DFT results

* Si(100)-(2×1) surface with all dimers doubly occupied by H (one per dimer atom), one impact of a neutral 25 eV H atom, incident along the normal, on a line that passes 1.92 Å from Si 1.2 Å below the top and 0.14 Å from Si 2.5 Å below the top, slab at 0 K, depths below the host's highest atom, negative above it: r2SCAN molecular dynamics (remark: the pseudopotentials make the closest collision's repulsion too low; one trajectory, not a mean) distance from the projectile to its nearest atom (at 0.1 fs) 2.88 Å, distance from the projectile to its nearest atom (at 1 fs) 2.73 Å, distance from the projectile to its nearest atom (at 1.9 fs) 2.73 Å, distance from the projectile to its nearest atom (at 2.9 fs) 2.56 Å, distance from the projectile to its nearest atom (at 3.8 fs) 2.19 Å, distance from the projectile to its nearest atom (at 4.7 fs) 1.66 Å
* monolayer hexagonal BN (h-BN), freestanding, one impact of a neutral 50 eV Ar atom, incident at 75° from the normal, on a line that passes 1.94 Å from N at the top and 1.56 Å from B at the top, slab at 0 K, depths below the host's highest atom, negative above it: r2SCAN molecular dynamics (remark: one trajectory, not a mean) distance from the projectile to its nearest atom (at 0.8 fs) 3.56 Å, distance from the projectile to its nearest atom (at 5 fs) 3.38 Å, distance from the projectile to its nearest atom (at 9.2 fs) 3.19 Å, distance from the projectile to its nearest atom (at 13.4 fs) 3.10 Å, distance from the projectile to its nearest atom (at 17.6 fs) 2.84 Å, distance from the projectile to its nearest atom (at 21.8 fs) 2.73 Å
* α-cristobalite SiO2(101) with 4.9 Cl per nm², one impact of a neutral 25 eV Ar atom, incident along the normal, aimed at a point 0.1 Å from the highest Si atom, on a line that passes 0.79 Å from Cl 1.9 Å above the top and 0.10 Å from Si at the top, slab at 0 K, depths below the host's highest atom, negative above it: r2SCAN molecular dynamics (remark: one trajectory, not a mean) distance from the projectile to its nearest atom (at 1.2 fs) 3.66 Å, distance from the projectile to its nearest atom (at 7.1 fs) 3.03 Å, distance from the projectile to its nearest atom (at 13 fs) 2.41 Å, distance from the projectile to its nearest atom (at 19 fs) 1.90 Å, distance from the projectile to its nearest atom (at 24.3 fs) 1.73 Å, distance from the projectile to its nearest atom (at 29 fs) 1.91 Å
* fluorinated monoclinic HfO2(-111) with 18.3 F per nm², after 4.6 exchanges per nm² of O for 2 F, one impact of a neutral 25 eV Ar atom, incident along the normal, on a line that passes 0.85 Å from F 2.1 Å below the top and 1.61 Å from Hf 2.9 Å below the top, slab at 0 K, depths below the host's highest atom, negative above it: r2SCAN molecular dynamics (remark: one trajectory, not a mean) distance from the projectile to its nearest atom (at 1.2 fs) 3.56 Å, distance from the projectile to its nearest atom (at 7.1 fs) 3.39 Å, distance from the projectile to its nearest atom (at 13 fs) 3.05 Å, distance from the projectile to its nearest atom (at 18.9 fs) 2.63 Å, distance from the projectile to its nearest atom (at 24.8 fs) 2.23 Å, distance from the projectile to its nearest atom (at 30.9 fs) 1.76 Å